Relaxed structures from a DFT study of Pt on Zn's site in Zn4SeS3 (P-43m)

They can include metastable forms and reference structures, such as a clean host or a free molecule. Learned potentials proposed many of the starting structures, and made any amorphous part.

A periodic cell (PtS36Se12Zn47, charge +2), relaxed in r2SCAN:
96
Lattice="5.4591 10.9182 5.4591 5.4591 5.4591 -10.9182 -5.4591 10.9182 -5.4591" pbc="T T T"
Se 0.064 16.47 -16.261
Pt 1.434 17.787 -14.737
Zn 1.38 14.938 -12.333
Se 0.001 16.381 -10.966
S 2.709 19.081 -10.972
S 2.716 13.651 -10.934
Zn 3.916 9.637 -9.617
Zn 1.331 12.343 -9.533
Zn -1.408 14.975 -9.543
Zn 4.044 14.974 -9.528
Zn 1.387 17.768 -9.538
Zn 4.039 20.421 -9.541
S 5.344 8.29 -8.328
S -2.722 10.933 -8.169
S 2.67 10.966 -8.199
S -0.036 13.675 -8.161
S 5.458 13.656 -8.198
S 2.708 16.375 -8.207
S 5.433 19.099 -8.21
S 2.718 21.826 -8.217
S 5.457 24.552 -8.209
S 8.229 16.389 -8.147
Zn 4.019 6.832 -6.883
Zn 1.39 9.506 -6.883
Zn 6.865 9.521 -6.889
Zn 4.044 12.331 -6.885
Zn 6.847 14.986 -6.87
Zn 4.033 17.778 -6.875
Zn 1.388 20.431 -6.876
Zn 6.81 20.459 -6.902
Zn 4.032 23.226 -6.877
Zn -1.377 12.287 -6.839
Zn 1.409 14.993 -6.85
Zn 9.509 17.843 -6.836
Se 0.017 5.453 -5.452
S 2.748 8.188 -5.485
Se 5.451 10.908 -5.504
S 2.727 13.645 -5.468
S 8.21 13.676 -5.47
Se 5.435 16.375 -5.481
S 2.701 19.098 -5.462
S 8.132 19.13 -5.485
Se 5.425 21.84 -5.47
Se 0.024 10.908 -5.447
S -2.779 13.596 -5.36
Se -0.008 16.37 -5.428
Zn 1.454 6.814 -4.056
Zn -1.271 9.379 -4.108
Zn 4.063 9.518 -4.066
Zn 1.436 12.308 -4.053
Zn 6.861 12.309 -4.083
Zn 4.051 14.972 -4.073
Zn 6.813 17.781 -4.089
Zn 4.036 20.423 -4.072
Zn -1.372 14.985 -3.991
Zn 9.478 14.953 -4.001
Zn 1.404 17.789 -4.017
S -2.605 10.804 -2.803
S 5.46 13.637 -2.757
S 8.156 16.387 -2.752
S 0.017 2.731 -2.713
S 2.76 5.428 -2.693
S -2.724 5.462 -2.725
S 0.082 8.142 -2.711
S 5.456 8.176 -2.745
S 2.756 10.916 -2.724
S 0.028 13.634 -2.723
S -2.72 16.393 -2.72
S 2.733 16.366 -2.724
S 5.443 19.109 -2.738
S 0.025 19.159 -2.665
Zn 1.382 4.056 -1.378
Zn -1.391 6.863 -1.411
Zn 4.079 6.868 -1.378
Zn 1.445 9.516 -1.381
Zn -1.344 12.317 -1.391
Zn 4.087 12.317 -1.387
Zn 1.435 14.965 -1.375
Zn 6.836 14.956 -1.407
Zn 4.077 17.747 -1.411
Zn -1.37 17.783 -1.377
Zn 1.476 20.454 -1.35
Se 0.01 5.485 0.003
S 2.762 8.197 0.03
Se 0.018 10.9 0.009
Se 5.484 10.921 0.007
S 2.754 13.639 0.017
S 8.186 13.651 -0.015
Se 0.002 16.355 -0.003
S 2.748 19.073 0.008
Zn 1.413 6.878 1.41
Zn 4.088 9.541 1.417
Zn 1.418 12.32 1.416
Zn 6.873 12.323 1.405
Zn 4.069 14.986 1.41
Zn 1.401 17.743 1.394

A periodic cell (PtS36Se12Zn47, atomic moments summing to 1.5 μB), relaxed in r2SCAN:
96
Lattice="5.4591 10.9182 5.4591 5.4591 5.4591 -10.9182 -5.4591 10.9182 -5.4591" pbc="T T T"
Pt 1.411 18.091 -14.96
S 0.005 13.648 -13.645
Zn 1.407 15.001 -12.343
S 2.74 13.647 -10.951
Se 0.007 16.365 -10.908
S 2.724 19.096 -10.919
Zn 1.421 12.315 -9.554
Zn 4.034 9.489 -9.504
Zn -1.407 14.965 -9.532
Zn 4.062 14.961 -9.534
Zn 1.407 17.769 -9.508
Zn 4.055 20.43 -9.532
S 2.719 10.916 -8.192
S 5.459 13.626 -8.202
S 0.04 13.654 -8.238
S 2.739 16.361 -8.195
S 5.45 19.096 -8.197
S 2.735 21.831 -8.192
S 5.318 8.165 -8.051
Zn 1.387 9.506 -6.867
Zn -1.306 12.265 -6.949
Zn 4.059 12.302 -6.86
Zn 1.4 14.974 -6.867
Zn 6.852 14.961 -6.871
Zn 4.063 17.758 -6.864
Zn 1.393 20.43 -6.871
Zn 6.849 20.419 -6.872
Zn 4.064 23.233 -6.867
Zn 3.968 6.806 -6.764
Zn 6.836 9.491 -6.849
S -2.593 13.619 -5.595
S -2.727 8.189 -5.454
Se 0.011 10.906 -5.453
S 2.726 13.64 -5.465
S 8.206 13.66 -5.457
Se 0.01 16.381 -5.456
Se 5.462 16.362 -5.46
S 2.729 19.096 -5.473
S 8.178 19.092 -5.461
Se 5.465 21.829 -5.47
S 2.68 8.194 -5.418
Se 5.462 10.922 -5.449
Se -5.403 10.974 -5.404
Zn -1.422 9.541 -4.054
Zn 4.053 9.515 -4.06
Zn 1.411 12.31 -4.053
Zn 6.871 12.324 -4.052
Zn -1.388 14.948 -4.082
Zn 4.048 14.971 -4.067
Zn 9.541 15.002 -4.051
Zn 6.859 17.759 -4.053
Zn 4.063 20.418 -4.082
Zn 1.364 6.855 -4.038
Zn 1.407 17.783 -4.047
S -2.775 10.972 -2.778
S 2.726 5.456 -2.74
S -0.032 8.188 -2.719
S 5.454 8.18 -2.733
S 2.725 10.903 -2.721
S 0.001 13.636 -2.735
S 5.445 13.638 -2.731
S -2.733 16.338 -2.734
S 2.727 16.372 -2.725
S 8.172 16.356 -2.716
S 0.002 19.119 -2.712
S 5.453 19.095 -2.736
S 2.744 21.815 -2.747
Zn 1.418 4.026 -1.423
Zn -1.396 6.822 -1.397
Zn 4.058 6.842 -1.402
Zn 1.385 9.502 -1.399
Zn -1.418 12.312 -1.419
Zn 4.055 12.299 -1.397
Zn 1.387 14.971 -1.405
Zn 6.837 14.959 -1.397
Zn -1.407 17.76 -1.407
Zn 4.051 17.774 -1.395
Zn 1.409 20.461 -1.377
Se 0.003 5.404 0.001
S 2.717 8.167 -0.001
Se -0.006 10.918 -0.007
Se 5.458 10.903 0.002
S 2.722 13.637 -0.009
S 8.182 13.636 -0.006
Se 0.004 16.378 0.003
Se 5.448 16.37 0.006
Zn 1.394 6.817 1.393
Zn 4.048 9.502 1.392
Zn 1.405 12.31 1.405
Zn 6.865 12.299 1.399
Zn 4.048 14.96 1.39
Zn 1.409 17.777 1.408
S 2.74 10.911 2.739
S 5.458 13.633 2.72
S 2.727 16.359 2.726
Zn 4.076 12.31 4.076

A periodic cell (PtS36Se12Zn47, charge -2), relaxed in r2SCAN:
96
Lattice="5.4591 10.9182 5.4591 5.4591 5.4591 -10.9182 -5.4591 10.9182 -5.4591" pbc="T T T"
Se 0.099 16.481 -16.264
S 2.728 10.912 -13.63
S 2.764 16.151 -13.587
Zn 4.077 12.305 -12.288
Zn 1.373 14.921 -12.293
Zn 4.057 23.268 -12.303
Se 5.374 16.464 -10.986
Se 5.461 10.893 -10.899
S 2.732 13.608 -10.889
Se -0.013 16.375 -10.931
S 2.709 19.128 -10.864
Se 5.46 21.849 -10.902
Zn 4.069 15.01 -9.562
Zn 4.066 9.485 -9.485
Zn 1.407 12.307 -9.502
Zn 6.862 12.309 -9.507
Zn -1.403 14.979 -9.532
Zn 6.821 17.736 -9.538
Zn 1.386 17.759 -9.518
Zn 4.05 20.44 -9.513
Zn 6.862 23.248 -9.493
S 5.399 8.187 -8.166
S 2.708 10.913 -8.174
S 8.19 10.956 -8.155
S 0.006 13.648 -8.218
S 5.438 13.653 -8.2
S 2.71 16.361 -8.181
S 8.175 16.377 -8.189
S 5.451 19.104 -8.185
S 2.706 21.835 -8.179
S 5.416 24.546 -8.187
Zn 4.051 6.884 -6.869
Zn 6.871 9.428 -6.939
Zn -1.413 12.318 -6.884
Zn 4.063 12.294 -6.855
Zn 6.846 14.968 -6.872
Zn 4.039 17.767 -6.871
Zn 1.374 20.425 -6.865
Zn 4.035 23.228 -6.855
Zn 1.377 9.53 -6.843
Zn 1.347 14.985 -6.839
Zn 9.57 17.703 -6.797
Zn 6.85 20.42 -6.85
S -2.69 13.69 -5.6
Se 5.474 10.899 -5.469
S 2.717 13.639 -5.471
Se 5.45 16.379 -5.457
S 2.709 19.095 -5.466
S 8.184 19.099 -5.464
Se 5.446 21.832 -5.454
S 2.696 8.193 -5.447
Se -0.033 10.914 -5.448
S 8.176 13.665 -5.441
Se -0.056 16.336 -5.4
Zn 1.408 6.849 -4.053
Zn -1.394 9.457 -4.053
Zn 4.05 9.516 -4.075
Zn 1.39 12.301 -4.059
Zn 6.838 12.313 -4.07
Zn 4.038 14.968 -4.072
Zn 9.567 15.046 -4.112
Zn 1.356 17.763 -4.07
Zn 4.037 20.427 -4.066
Zn -1.547 14.823 -3.974
Zn 6.873 17.776 -4.05
Pt -3.462 12.688 -3.609
S 2.731 5.46 -2.751
S 0.024 8.144 -2.713
S 5.434 8.172 -2.723
S 2.717 10.902 -2.724
S 5.434 13.641 -2.727
S 0.074 13.674 -2.72
S 2.727 16.385 -2.742
S 8.175 16.366 -2.719
S 0 19.121 -2.723
S 5.452 19.106 -2.733
S 2.715 21.81 -2.735
Zn -1.644 12.465 -1.652
Zn 1.39 4.052 -1.42
Zn 4.053 6.822 -1.375
Zn 1.337 9.547 -1.368
Zn 4.03 12.308 -1.397
Zn 1.415 14.998 -1.384
Zn 6.841 14.974 -1.407
Zn 4.043 17.777 -1.413
Zn 1.331 20.494 -1.324
S 2.708 8.193 -0.006
Se 5.447 10.918 0.005
S 2.719 13.645 0.013
S 8.167 13.642 0.003
Se 5.445 16.376 -0.001
S 2.716 19.082 -0.018
Zn 4.035 9.508 1.403
Zn 6.852 12.316 1.425
Zn 4.044 14.971 1.401
S 5.428 13.639 2.724

A periodic cell (PtS36Se12Zn47, charge +1, atomic moments summing to 2.3 μB), relaxed in r2SCAN:
96
Lattice="5.4591 10.9182 5.4591 5.4591 5.4591 -10.9182 -5.4591 10.9182 -5.4591" pbc="T T T"
S 2.733 10.915 -13.642
S 2.735 16.369 -13.639
Zn 4.057 12.312 -12.318
Zn 1.369 14.947 -12.295
Se 0.004 10.917 -10.915
Se 5.468 10.917 -10.907
S 2.734 13.652 -10.915
Se 0.005 16.384 -10.918
S 2.733 19.104 -10.913
Se 5.468 21.837 -10.907
Zn 4.028 9.534 -9.542
Zn 1.404 12.314 -9.513
Zn -1.411 14.975 -9.531
Zn 4.06 14.988 -9.512
Zn 1.407 17.779 -9.504
Zn 6.87 17.784 -9.506
Zn 4.065 20.444 -9.511
Zn 6.868 23.23 -9.508
S 5.435 8.204 -8.156
S -2.729 10.92 -8.191
S 2.735 10.92 -8.178
S 5.456 13.647 -8.191
S 0.002 13.662 -8.194
S 2.731 16.38 -8.182
S 8.195 16.37 -8.18
S 5.455 19.104 -8.188
S 2.731 21.833 -8.184
S 5.456 24.561 -8.186
Zn 1.386 9.516 -6.868
Zn -1.369 12.292 -6.897
Zn 1.402 14.987 -6.854
Zn 6.844 14.98 -6.861
Zn 4.061 17.778 -6.851
Zn 9.497 17.799 -6.878
Zn 1.39 20.437 -6.863
Zn 6.847 20.435 -6.868
Zn 4.054 23.226 -6.851
Zn 4.02 6.832 -6.828
Zn 6.888 9.535 -6.835
Zn 4.066 12.325 -6.849
Se 0.002 5.458 -5.454
S 2.722 8.2 -5.457
Se -5.456 10.917 -5.454
Se -0.001 10.924 -5.453
Se 5.469 10.922 -5.457
S 2.723 13.648 -5.461
S -2.698 13.666 -5.484
S 8.192 13.655 -5.464
Se 5.459 16.378 -5.455
S 2.72 19.107 -5.464
S 8.181 19.102 -5.456
Se 0.001 16.383 -5.449
Zn 1.405 6.854 -4.053
Zn -1.379 9.489 -4.087
Zn 4.062 9.525 -4.059
Zn 1.413 12.319 -4.051
Zn 4.052 14.977 -4.068
Zn 6.846 17.777 -4.051
Zn 4.052 20.43 -4.076
Zn 6.872 12.321 -4.044
Pt -4.03 12.374 -4.032
Zn -1.375 14.995 -4.032
Zn 9.494 14.956 -4.033
Zn 1.415 17.781 -4.045
S 2.74 5.46 -2.722
S 0.001 8.191 -2.723
S 5.455 8.19 -2.734
S 2.734 10.919 -2.729
S 0.004 13.645 -2.726
S 5.452 13.647 -2.738
S -2.723 16.379 -2.722
S 2.732 16.374 -2.726
S 8.184 16.378 -2.729
S -0.006 19.115 -2.725
S 5.448 19.112 -2.73
Zn 1.374 4.076 -1.428
Zn 4.067 6.867 -1.393
Zn 1.405 9.527 -1.399
Zn -1.375 12.336 -1.374
Zn 4.064 12.318 -1.397
Zn 1.406 14.985 -1.392
Zn 6.841 14.97 -1.405
Zn -1.384 17.774 -1.383
Zn 4.066 17.767 -1.402
Zn 1.425 20.416 -1.424
S 2.726 8.188 -0.001
Se 0.005 10.919 0.006
Se 5.461 10.921 0.002
S 2.729 13.644 -0.002
S 8.185 13.653 -0.008
S 2.729 19.103 -0.001
Zn 1.41 6.866 1.411
Zn 4.056 9.521 1.386
Zn 6.865 12.318 1.391
Zn 4.048 14.976 1.389
S 5.459 13.644 2.724

A periodic cell (PtS36Se12Zn47, charge -2), relaxed in r2SCAN:
96
Lattice="5.4591 10.9182 5.4591 5.4591 5.4591 -10.9182 -5.4591 10.9182 -5.4591" pbc="T T T"
Se 0.1 16.475 -16.268
Pt 1.784 17.927 -14.4
S 2.735 10.906 -13.641
Zn 3.677 18.012 -12.658
Zn 1.396 14.892 -12.302
Se 5.35 16.483 -11.021
S 2.749 13.591 -10.875
Se 0.014 16.368 -10.945
S 2.7 19.16 -10.847
Zn 4.097 15.012 -9.581
Zn 6.811 17.718 -9.563
Zn 4.058 9.506 -9.506
Zn 1.405 12.301 -9.496
Zn 6.861 12.309 -9.514
Zn -1.369 14.981 -9.528
Zn 1.397 17.758 -9.525
Zn 4.065 20.448 -9.501
S 2.714 10.912 -8.174
S 0.012 13.643 -8.197
S 5.451 13.653 -8.203
S 2.733 16.365 -8.197
S 5.463 19.098 -8.188
S 2.712 21.836 -8.175
S 5.426 24.526 -8.195
S 5.389 8.246 -8.147
Zn 4.08 6.874 -6.883
Zn 6.851 9.479 -6.9
Zn 4.058 12.314 -6.869
Zn 1.385 14.983 -6.865
Zn 6.858 14.968 -6.88
Zn 4.055 17.765 -6.875
Zn 1.375 20.427 -6.867
Zn 6.856 20.418 -6.859
Zn 1.395 9.511 -6.848
Zn -1.429 12.349 -6.838
Zn 4.04 23.225 -6.85
S 2.722 2.731 -5.455
Se -0.014 10.907 -5.469
Se 5.464 10.937 -5.459
S -2.724 13.638 -5.479
S 2.714 13.639 -5.469
S 8.184 13.652 -5.46
Se -0.004 16.395 -5.462
Se 5.462 16.374 -5.465
S 2.725 19.104 -5.472
S 8.185 19.095 -5.467
Se 5.454 21.824 -5.454
S 2.719 8.179 -5.448
Zn 1.427 6.832 -4.053
Zn -1.345 9.407 -4.096
Zn 4.052 9.526 -4.079
Zn 1.374 12.299 -4.058
Zn 6.858 12.325 -4.059
Zn -1.447 14.937 -4.104
Zn 4.047 14.965 -4.082
Zn 9.579 15.02 -4.115
Zn 1.393 17.782 -4.057
Zn 6.877 17.772 -4.055
Zn 4.037 20.437 -4.06
S 0.022 13.683 -2.764
S 2.752 5.443 -2.744
S 0.051 8.125 -2.712
S 5.442 8.185 -2.739
S -2.616 10.596 -2.663
S 2.716 10.909 -2.731
S 5.441 13.646 -2.729
S 2.727 16.363 -2.746
S 8.193 16.364 -2.734
S -0.003 19.115 -2.731
S 5.455 19.101 -2.74
S 2.723 21.826 -2.722
Zn 1.444 4.024 -1.377
Zn -1.377 6.838 -1.378
Zn 4.04 6.86 -1.406
Zn 1.334 9.559 -1.364
Zn 4.035 12.308 -1.405
Zn 1.388 14.966 -1.406
Zn 6.856 14.974 -1.418
Zn -1.415 17.781 -1.415
Zn 4.062 17.752 -1.423
Zn 1.341 20.483 -1.335
Se 0.018 5.432 0.008
S 2.71 8.196 -0.009
Se 5.449 10.92 0.004
S 2.72 13.64 0.003
Se -0.003 16.38 -0.004
Se 5.46 16.362 -0.003
S 2.724 19.06 -0.041
Zn 4.036 9.51 1.398
Zn 6.861 12.317 1.42
Zn 4.057 14.954 1.401
Zn 1.408 17.773 1.408
S 2.734 5.466 2.725
S 2.721 10.922 2.722
S 5.455 13.64 2.735
Zn 4.113 12.25 4.112

A periodic cell (PtS36Se12Zn47, charge -2), relaxed in r2SCAN with forces of up to 0.11 eV/Å left:
96
Lattice="5.4591 10.9182 5.4591 5.4591 5.4591 -10.9182 -5.4591 10.9182 -5.4591" pbc="T T T"
S 2.768 16.162 -13.571
Zn 1.366 14.925 -12.291
Zn 4.06 23.267 -12.31
Se 5.379 16.458 -10.983
Se 5.456 10.899 -10.905
S 2.73 13.605 -10.902
Se -0.017 16.375 -10.931
S 2.698 19.126 -10.891
Se 5.463 21.846 -10.91
Zn 4.062 15.001 -9.572
Zn 4.08 9.473 -9.482
Zn 1.407 12.297 -9.516
Zn -1.405 14.974 -9.535
Zn 6.834 17.73 -9.54
Zn 1.391 17.756 -9.525
Zn 4.046 20.43 -9.532
Zn 6.866 23.249 -9.503
S 2.728 5.454 -8.181
S 5.438 8.17 -8.191
S 2.714 10.908 -8.187
S 0.015 13.644 -8.231
S 5.441 13.655 -8.207
S 2.71 16.358 -8.187
S 8.185 16.376 -8.188
S 5.453 19.1 -8.199
S 2.711 21.83 -8.192
S 8.188 21.826 -8.185
S 5.422 24.549 -8.196
S 8.174 10.954 -8.143
Zn 4.073 6.898 -6.88
Zn 1.383 9.53 -6.851
Zn 6.82 9.46 -6.914
Zn -1.397 12.31 -6.894
Zn 4.048 12.311 -6.876
Zn 6.85 14.968 -6.875
Zn 4.044 17.763 -6.881
Zn 1.378 20.422 -6.872
Zn 6.853 20.416 -6.863
Zn 4.039 23.228 -6.87
Zn 1.329 14.998 -6.839
Zn 9.577 17.706 -6.798
S -2.683 13.72 -5.669
S 2.705 8.195 -5.459
Se -0.024 10.916 -5.455
Se 5.449 10.924 -5.461
S 2.714 13.648 -5.48
Se 5.457 16.38 -5.463
S 2.715 19.092 -5.476
S 8.19 19.099 -5.47
Se 5.448 21.827 -5.468
Se -5.347 11.024 -5.352
S 8.185 13.668 -5.445
Se -0.079 16.32 -5.384
Zn 1.413 6.856 -4.064
Zn -1.406 9.478 -4.066
Zn 4.048 9.513 -4.074
Zn 1.4 12.303 -4.066
Zn 6.851 12.32 -4.072
Zn 4.041 14.97 -4.079
Zn 9.574 15.051 -4.119
Zn 1.354 17.757 -4.089
Zn 6.88 17.775 -4.055
Zn 4.041 20.423 -4.075
Zn -1.61 14.755 -3.919
Pt -3.362 12.669 -3.707
S 2.735 5.471 -2.764
S 0.016 8.149 -2.731
S 5.439 8.169 -2.729
S 2.717 10.897 -2.728
S 5.439 13.645 -2.734
S 0.096 13.672 -2.717
S 2.733 16.39 -2.749
S 0.003 19.119 -2.732
S 5.458 19.107 -2.741
S 2.724 21.808 -2.746
Zn -1.606 12.461 -1.644
Zn 1.371 4.079 -1.449
Zn -1.385 6.842 -1.386
Zn 4.062 6.819 -1.372
Zn 1.33 9.541 -1.38
Zn 4.035 12.306 -1.409
Zn 1.428 14.998 -1.389
Zn 6.849 14.977 -1.416
Zn 4.049 17.78 -1.42
Zn 1.335 20.497 -1.341
S 2.707 8.194 -0.014
Se 5.45 10.915 -0.003
S 2.726 13.64 0.007
S 8.171 13.639 -0.007
Se 5.452 16.378 -0.01
S 2.717 19.09 -0.027
Zn 1.406 6.849 1.405
Zn 4.037 9.505 1.396
Zn 6.858 12.312 1.417
Zn 4.051 14.967 1.389
S 5.429 13.637 2.711

A periodic cell (PtS18Se6Zn23, charge -2), relaxed in r2SCAN with forces of up to 0.10 eV/Å left:
48
Lattice="-5.4591 -5.4591 5.4591 -5.4591 5.4591 5.4591 -5.4591 0 -10.9182" pbc="T T T"
Zn -6.801 -1.343 -9.571
Zn -9.493 -1.405 -6.874
Zn -6.87 1.378 -6.833
S -8.128 -2.699 -5.585
Se -10.908 -0.015 -5.452
S -8.212 2.723 -5.46
Se -10.841 -5.374 -5.379
Se -5.484 -0.033 -5.418
Zn -9.516 1.418 -4.052
Zn -6.973 -1.525 -3.994
Pt -9.009 -3.54 -3.532
S -11.067 -2.699 -2.68
S -2.705 0.001 -2.723
S -8.165 0.054 -2.719
S -10.924 2.722 -2.747
Zn -7.053 -3.952 -1.584
Zn -9.444 -1.539 -1.548
Zn -4.02 -1.393 -1.39
Zn -12.302 1.374 -1.408
Zn -6.848 1.426 -1.392
Zn -9.539 4.05 -1.383
Zn -15.031 -1.34 -1.342
Se -10.871 -0.043 -0.039
Se -5.449 0.003 0.006
S -8.183 2.709 0.033
S -8.179 -2.707 0.064
Zn -9.513 -4.09 1.391
Zn -12.296 -1.406 1.377
Zn -6.855 -1.388 1.431
Zn -9.537 1.366 1.39
Zn -4.048 1.424 1.407
Zn -6.838 4.084 1.373
S -10.882 -2.747 2.732
S -5.474 -2.724 2.736
S -2.738 0.005 2.7
S -10.851 2.739 2.746
S -5.458 2.748 2.728
S -13.614 -0.162 2.761
S -8.183 0.01 2.756
Zn -6.808 -4.116 4.117
Zn -9.548 -1.378 4.083
Zn -6.835 1.408 4.074
S -8.204 -2.723 5.438
Se -10.97 0.066 5.408
S -8.173 2.73 5.47
Zn -9.553 1.403 6.847
Zn -6.889 -1.396 6.876
S -8.232 0.015 8.172

A periodic cell (PtS36Se12Zn47, charge -2), relaxed in r2SCAN:
96
Lattice="5.4591 10.9182 5.4591 5.4591 5.4591 -10.9182 -5.4591 10.9182 -5.4591" pbc="T T T"
Pt 1.903 18.274 -14.464
Zn 1.4 14.947 -12.332
S 2.732 13.613 -10.913
Se 0.007 16.376 -10.941
S 2.735 19.127 -10.86
Zn 4.07 14.998 -9.579
Zn 4.039 9.504 -9.526
Zn 1.407 12.311 -9.518
Zn -1.389 14.985 -9.539
Zn 1.402 17.768 -9.521
Zn 4.065 20.456 -9.51
S 5.312 8.205 -8.162
S 2.708 10.923 -8.192
S 0.014 13.65 -8.227
S 5.443 13.653 -8.211
S 2.725 16.358 -8.195
S 5.463 19.103 -8.2
S 2.71 21.844 -8.192
S 5.438 24.553 -8.201
Zn 6.942 9.351 -7.042
Zn 4.031 6.854 -6.862
Zn 1.389 9.528 -6.857
Zn -1.397 12.318 -6.887
Zn 4.082 12.277 -6.861
Zn 1.371 14.978 -6.854
Zn 6.854 14.968 -6.882
Zn 4.054 17.765 -6.885
Zn 1.387 20.425 -6.874
Zn 6.856 20.426 -6.873
Zn 4.046 23.236 -6.878
S -2.686 13.672 -5.593
S 2.699 8.193 -5.452
Se -0.011 10.92 -5.459
Se 5.518 10.866 -5.518
S 2.736 13.633 -5.481
S 8.19 13.67 -5.455
Se 5.459 16.379 -5.467
S 2.726 19.093 -5.479
S 8.179 19.095 -5.489
Se 5.454 21.833 -5.473
Se -5.347 11.023 -5.36
Se -0.036 16.333 -5.42
Zn 1.41 6.853 -4.057
Zn -1.396 9.487 -4.07
Zn 4.084 9.521 -4.104
Zn 1.408 12.309 -4.062
Zn 6.839 12.303 -4.107
Zn 4.051 14.966 -4.081
Zn 9.588 15.044 -4.13
Zn 1.364 17.766 -4.087
Zn 6.882 17.774 -4.061
Zn 4.049 20.427 -4.077
Zn -1.535 14.833 -3.991
S 2.736 5.46 -2.759
S 2.735 16.384 -2.756
S -2.718 5.453 -2.73
S 0.017 8.154 -2.732
S 5.446 8.174 -2.73
S -2.699 10.758 -2.712
S 2.737 10.897 -2.744
S 5.446 13.632 -2.746
S 0.068 13.666 -2.726
S 8.178 16.351 -2.736
S 0.012 19.128 -2.737
S 5.462 19.105 -2.745
S 2.734 21.814 -2.746
Zn -1.596 12.431 -1.6
Zn 1.407 4.041 -1.422
Zn -1.375 6.846 -1.383
Zn 4.064 6.82 -1.387
Zn 1.354 9.539 -1.397
Zn 4.043 12.306 -1.416
Zn 1.418 14.998 -1.397
Zn 6.848 14.964 -1.419
Zn -1.39 17.818 -1.397
Zn 4.056 17.775 -1.423
Zn 1.342 20.503 -1.344
Se -0.062 10.989 -0.073
Se 0.013 5.434 0.005
S 2.718 8.193 -0.022
Se 5.459 10.919 -0.007
S 2.729 13.643 -0.002
S 8.183 13.644 -0.007
Se 0.012 16.395 0.006
Se 5.457 16.374 -0.013
S 2.729 19.094 -0.032
Zn 1.407 6.854 1.4
Zn 4.044 9.51 1.389
Zn 1.376 12.281 1.369
Zn 6.867 12.314 1.415
Zn 4.062 14.962 1.39
Zn 1.419 17.792 1.409
S 2.756 5.516 2.739
S 2.726 10.916 2.72
S 5.443 13.634 2.718
Zn 4.121 12.24 4.114

A periodic cell (PtS36Se12Zn47, charge -1, atomic moments summing to 0.8 μB), relaxed in r2SCAN:
96
Lattice="5.4591 10.9182 5.4591 5.4591 5.4591 -10.9182 -5.4591 10.9182 -5.4591" pbc="T T T"
Zn 1.456 14.976 -12.35
S 2.734 13.62 -10.916
Se 0.003 16.333 -10.923
S 2.722 19.073 -10.934
Zn 4.04 9.497 -9.535
Zn 1.406 12.299 -9.548
Zn 4.068 14.95 -9.536
Zn -1.416 14.965 -9.529
Zn 1.391 17.747 -9.538
Zn 4.041 20.412 -9.543
S 2.705 10.92 -8.196
S 0.029 13.645 -8.238
S 5.459 13.619 -8.191
S 2.732 16.354 -8.204
S 5.446 19.088 -8.208
S 2.723 21.823 -8.202
S 5.462 24.558 -8.196
S 5.25 8.219 -8.053
Zn 1.391 9.506 -6.875
Zn 6.831 9.462 -6.878
Zn -1.318 12.252 -6.941
Zn 4.049 12.289 -6.863
Zn 1.388 14.969 -6.872
Zn 6.855 14.958 -6.875
Zn 4.052 17.755 -6.876
Zn 1.387 20.419 -6.88
Zn 6.842 20.42 -6.879
Zn 4.054 23.234 -6.886
Zn 3.979 6.793 -6.779
S -2.59 13.677 -5.668
Se -0.003 10.874 -5.457
Se 5.467 10.916 -5.455
S 2.713 13.63 -5.468
S 8.212 13.662 -5.462
Se 0.007 16.375 -5.452
Se 5.451 16.357 -5.469
S 2.724 19.092 -5.476
S 8.162 19.095 -5.48
Se 5.444 21.826 -5.48
S 2.683 8.186 -5.431
Se -5.375 11.044 -5.378
Pt -4.245 13.02 -4.247
Zn 1.374 6.839 -4.053
Zn 4.05 9.509 -4.073
Zn 1.384 12.286 -4.07
Zn 6.872 12.327 -4.07
Zn -1.413 14.92 -4.089
Zn 4.04 14.96 -4.074
Zn 9.58 15.025 -4.079
Zn 6.859 17.759 -4.069
Zn 4.055 20.415 -4.078
Zn -1.43 9.518 -4.004
Zn 1.393 17.785 -4.048
S 2.723 5.46 -2.755
S 2.727 21.806 -2.752
S 0.004 8.161 -2.727
S 5.452 8.17 -2.746
S -2.747 10.88 -2.748
S 2.717 10.894 -2.728
S -0.012 13.612 -2.737
S 5.445 13.633 -2.737
S -2.741 16.339 -2.744
S 8.168 16.348 -2.735
S 2.718 16.363 -2.737
S -0.001 19.121 -2.708
S 5.45 19.085 -2.743
Zn -1.456 12.237 -1.458
Zn 1.383 4.035 -1.416
Zn 4.057 6.828 -1.411
Zn -1.41 6.851 -1.413
Zn 1.384 9.491 -1.394
Zn 4.046 12.294 -1.409
Zn 1.377 14.953 -1.419
Zn 6.843 14.957 -1.407
Zn -1.42 17.761 -1.422
Zn 4.034 17.774 -1.406
Zn 1.383 20.483 -1.341
Se -0.018 5.445 -0.02
S 2.73 8.161 -0.002
Se -0.002 10.908 -0.004
Se 5.452 10.898 -0.009
S 2.712 13.627 -0.015
S 8.176 13.626 -0.01
Se -0.016 16.361 -0.017
Se 5.442 16.366 -0.015
S 2.724 19.1 0.002
Zn 1.389 6.818 1.386
Zn 4.046 9.499 1.394
Zn 1.399 12.284 1.398
Zn 6.852 12.3 1.401
Zn 4.04 14.961 1.38
Zn 1.386 17.767 1.384
S 2.739 10.907 2.738
S 5.438 13.637 2.702
S 2.717 16.364 2.715
Zn 4.089 12.297 4.087
